crystal  symmetry  system  functional  remark  result
orthorhombic Ba3SrBiSb  No. 44  -  LDA  -  DOS within ~0.4 eV of EF 0.499 states/eV per atom; highest Gamma-point phonon wavenumber of the calculated cell 114.6 cm^-1; ΔE_mix vs. I4mm Ba4BiSb and I4mm Sr4BiSb -5.276 meV/atom
LaPb3  P4/mmm  neutral H interstitial, under +1% of biaxial strain in the (001) plane, 32-atom cell  LDA  -  DOS within ~0.4 eV of EF 0.613 states/eV per atom
rhombohedral Pb5Sb  No. 155  -  PBEsol  -  DOS within ~0.4 eV of EF 0.549 states/eV per atom
orthorhombic CaAg  No. 63  -  PBE  -  DOS within ~0.4 eV of EF 0.557 states/eV per atom
tetragonal Pd5InP  No. 123  As_P center, 1-in-4 replacement  r2SCAN  -  DOS within ~0.4 eV of EF 0.207 states/eV per atom
trigonal TaNbCN  No. 156  -  r2SCAN  -  DOS within ~0.4 eV of EF 0.378 states/eV per atom
B20 nickel monosilicide  No. 198  Au_Ni center, doped with 25% gold  PBE  -  DOS within ~0.4 eV of EF 0.398 states/eV per atom
rock-salt ScP  Fm-3m  neutral P vacancy, 32-atom cell  PBEsol  -  DOS within ~0.4 eV of EF 0.252 states/eV per atom
silicon-II  -  -  SCAN  -  DOS within ~0.4 eV of EF 0.379 states/eV per atom
tetragonal CsOs2O6  No. 141  Ba_Cs center, 1-in-4 replacement  PBEsol  -  DOS within ~0.4 eV of EF 0.561 states/eV per atom
CuPt-type Ga2AsSb  -  V_Sb^{0} center, 28-atom supercell  PBE  doubtful  DOS within ~0.4 eV of EF 0.136 states/eV per atom
TaW2MoS8  P-6m2  neutral S vacancy (site 3 of 4), 36-atom cell  PBE+D3(BJ)  -  DOS within ~0.4 eV of EF 0.188 states/eV per atom
trigonal Zr3Ag4Ge2  No. 157  V_Ge^{0} center, 27-atom supercell  PBE  -  DOS within ~0.4 eV of EF 0.578 states/eV per atom
RhB  P63/mmc  S substituting for B, 1 in 16  r2SCAN+rVV10  -  DOS within ~0.4 eV of EF 0.205 states/eV per atom
VTaC2  P4/mmm  W substituting for V, 25% W  PBE  -  DOS within ~0.4 eV of EF 0.494 states/eV per atom
trigonal HfTa2C3  No. 164  P_C center (site 2 of 3), doped with 5.56% phosphorus  LDA  -  DOS within ~0.4 eV of EF 0.285 states/eV per atom
tetragonal CaPd2Ge2  No. 139  Ga_Ge center, doped with 25% gallium  PBEsol  -  DOS within ~0.4 eV of EF 0.519 states/eV per atom
trigonal InAlNSb  No. 156  V_Al^{0} center, 36-atom supercell  PBE  -  DOS within ~0.4 eV of EF 0.216 states/eV per atom
L12 TaIr3  No. 221  C_i^{0} center, 32-atom supercell  LDA  -  DOS within ~0.4 eV of EF 0.400 states/eV per atom
hexagonal scandium monotelluride  No. 194  Cl_Te center (site 1 of 2), doped with 25% chlorine  PW91  -  DOS within ~0.4 eV of EF 0.846 states/eV per atom
Ba2ZrTaO6  Fm-3m  neutral Ta vacancy, 40-atom cell  PBEsol  doubtful  DOS within ~0.4 eV of EF 0.112 states/eV per atom
tetragonal TiZrCN  No. 99  -  LDA  -  DOS within ~0.4 eV of EF 0.252 states/eV per atom
RuSi2  Fm-3m  -  r2SCAN  -  DOS within ~0.4 eV of EF 0.601 states/eV per atom
tetragonal Sr2TiRuO6  No. 123  -  PBEsol  -  DOS within ~0.4 eV of EF 0.356 states/eV per atom; spin polarisation in the vicinity of the Fermi level -1.33 %; maximum spin magnetic moment on a single atom 0.098 μB